Computed values

Task: estimate the HSE06 result for trivalent Si center back-bonded to two Si atoms and one O atom near the Si(001)/HfSiO<sub>4</sub> interface (0.6 Å into the Si from interface 2, the lower (001) face of Si against HfSiO4, Fermi level at the VBM of Si, against H2 molecules) (remark: one site in one model; not checked against measurements).
Answer: formation energy in charge state +1, referenced to the H-passivated site 0.85 eV and formation energy in charge state 0, referenced to the H-passivated site 1.23 eV

Task: estimate the HSE06 result for a C dangling bond (backed by three Si) near the interface of nitrided SiO2 on 4H-SiC(11-20) (0.8 Å into the 4H-SiC from interface 2, Fermi level at the VBM of 4H-SiC, against H2 molecules) (remark: one site in one model; not checked against measurements).
Answer: formation energy in charge state +1, referenced to the H-passivated site 2.56 eV, formation energy in charge state 0, referenced to the H-passivated site 2.20 eV and formation energy in charge state -1, referenced to the H-passivated site 3.93 eV

Q: What does HSE06 give for a Si dangling bond (backed by three O) near the interface of SiO2 on Si0.5Ge0.5(001) strained to Si (3.2 Å into the amorphous SiO2 from interface 2, Fermi level at the VBM of Si0.5Ge0.5, against H2 molecules) (remark: one site in one model; not checked against measurements)?
A: The formation energy in charge state +1, referenced to the H-passivated site is 2.41 eV, the formation energy in charge state 0, referenced to the H-passivated site is 1.97 eV and the formation energy in charge state -1, referenced to the H-passivated site is 2.93 eV.

Task: estimate the HISS result for a Si dangling bond (three O back bonds) near the SiO<sub>2</sub>/Si(110) interface (model 2) (in a-SiO<sub>2</sub> 3.5 Å from interface 1, Fermi energy at the Si valence-band edge, against the isolated H<sub>2</sub> molecule) (remark: one site in one model; not converged with the cell's size; not checked against measurements).
Answer: formation energy in charge state +1, referenced to the H-passivated site 1.03 eV

Q: What does HSE06 give for a threefold-coordinated Ge with two Si and one Ge neighbours and an unpaired dangling bond, near SiO<sub>2</sub> on relaxed Si<sub>0.75</sub>Ge<sub>0.25</sub>(001) (1.4 Å into the Si0.75Ge0.25 from interface 1, Fermi level at the VBM of Si0.75Ge0.25, against H2 molecules) (remark: one site in one model; not checked against measurements)?
A: The formation energy in charge state +1, referenced to the H-passivated site is 0.60 eV, the formation energy in charge state 0, referenced to the H-passivated site is 0.77 eV and the formation energy in charge state -1, referenced to the H-passivated site is 1.56 eV.

Task: estimate the HSE06 result for a near-interface Ge dangling bond backed by three Ge, GeO<sub>2</sub> on Ge(001), model 2 (Fermi level at the VBM of Ge, H<sub>2</sub> molecules as reference, 0.0 Å into Ge from interface 2) (remark: one site in one model; not checked against measurements).
Answer: formation energy in charge state +1, referenced to the H-passivated site 1.12 eV, formation energy in charge state 0, referenced to the H-passivated site 0.75 eV and formation energy in charge state -1, referenced to the H-passivated site 0.77 eV

Q: What does r²SCAN give for a N3≡Si• dangling bond near the Si<sub>3</sub>N<sub>4</sub>/Al<sub>0.25</sub>Ga<sub>0.75</sub>N polar-face interfaces (1.0 Å into the amorphous Si3N4 from interface 2, the N face, (000-1), of Al0.25Ga0.75N against Si3N4, Fermi level at the VBM of Al0.25Ga0.75N, against H2 molecules) (remark: one site in one model; not checked against measurements)?
A: The formation energy in charge state +1, referenced to the H-passivated site is -0.92 eV, the formation energy in charge state 0, referenced to the H-passivated site is 1.62 eV and the formation energy in charge state -1, referenced to the H-passivated site is 4.55 eV.

Q: What does HISS give for a N3≡Ga• dangling bond near the SiO<sub>2</sub>/Al<sub>0.25</sub>Ga<sub>0.75</sub>N polar-face interfaces (0.5 Å into the Al0.25Ga0.75N from interface 1, the metal face, (0001), of Al0.25Ga0.75N against SiO2, Fermi level at the VBM of Al0.25Ga0.75N, against H2 molecules) (remark: one site in one model; not checked against measurements)?
A: The formation energy in charge state +1, referenced to the H-passivated site is -2.44 eV, the formation energy in charge state 0, referenced to the H-passivated site is 1.18 eV and the formation energy in charge state -1, referenced to the H-passivated site is 5.44 eV.

Q: What does HISS give for AsGaIn≡As• near Al<sub>2</sub>O<sub>3</sub> on As-terminated In<sub>0.5</sub>Ga<sub>0.5</sub>As(001) (1.3 Å into the In0.5Ga0.5As from interface 2, the lower As-terminated (001) face of In0.5Ga0.5As against Al2O3, Fermi level at the VBM of In0.5Ga0.5As, against H2 molecules) (remark: one site in one model; not checked against measurements)?
A: The formation energy in charge state 0, referenced to the H-passivated site is 0.78 eV and the formation energy in charge state -1, referenced to the H-passivated site is 0.74 eV.

Task: estimate the r²SCAN result for an N(Si)2 dangling-bond defect near the Si(111)/Si<sub>3</sub>N<sub>4</sub> interface (in a-Si<sub>3</sub>N<sub>4</sub> 0.8 Å from interface 1, Fermi energy at the Si valence-band edge, against the isolated H<sub>2</sub> molecule) (remark: one site in one model; a nearby site is lower; a lower state of another sort isn't counted; not checked against measurements).
Answer: formation energy in charge state +1, referenced to the H-passivated site 3.29 eV

Q: What does HSE06 give for a Si dangling bond (backed by two Si and one O) near the interface of Hf0.5Zr0.5O2/SiO2 on Si(001) (0.6 Å into the Si from interface 1, the upper (001) face of Si against SiO2, Fermi level at the VBM of Si, against H2 molecules) (remark: one site in one model; not checked against measurements)?
A: The formation energy in charge state +1, referenced to the H-passivated site is 0.84 eV, the formation energy in charge state 0, referenced to the H-passivated site is 1.25 eV and the formation energy in charge state -1, referenced to the H-passivated site is 2.61 eV.

Task: estimate the HISS result for a threefold-coordinated N with a dangling bond (bonded to two Si and one Ga) near Si<sub>3</sub>N<sub>4</sub>/GaN interfaces on polar GaN faces (1.1 Å into the amorphous Si3N4 from interface 1, the Ga face, (0001), of GaN against Si3N4, Fermi level at the VBM of GaN, against H2 molecules) (remark: one site in one model; not checked against measurements).
Answer: formation energy in charge state +1, referenced to the H-passivated site 0.49 eV, formation energy in charge state 0, referenced to the H-passivated site 2.06 eV and formation energy in charge state -1, referenced to the H-passivated site 3.98 eV

Task: estimate the HSE06 result for a Si dangling bond (backed by three N) near the interface of SiO2 on Si3N4 (model 2) (5.4 Å into the amorphous Si3N4 from interface 1, Fermi level at the VBM of amorphous Si3N4, against H2 molecules) (remark: one site in one model; the defect moves or rebonds away from this site; not checked against measurements).
Answer: formation energy in charge state -1, referenced to the H-passivated site 2.70 eV